First-principles data

orthorhombic vanadium oxide VO in Pmmn; r2SCAN+U; specific heat capacity at room temperature: 0.595 kJ/(kg K)
Cu2MgSiS4 in Pmn21; r2SCAN; specific heat capacity at room temperature: 0.571 kJ/(kg K)
BiInO3 in Pna21; r2SCAN; specific heat capacity at room temperature: 0.285 kJ/(kg K)
GdAlO3 perovskite in Pnma; r2SCAN; specific heat capacity at room temperature: 0.401 kJ/(kg K)
trirutile Bi2MgO6; r2SCAN; specific heat capacity at room temperature: 0.328 kJ/(kg K)
SrAl2Ge2 in P-3m1; r2SCAN; specific heat capacity at room temperature: 0.409 kJ/(kg K)
InGa7N8 in Cm; r2SCAN; specific heat capacity at room temperature: 0.402 kJ/(kg K)
zinc-blende BP in F-43m; r2SCAN; specific heat capacity at room temperature: 0.700 kJ/(kg K)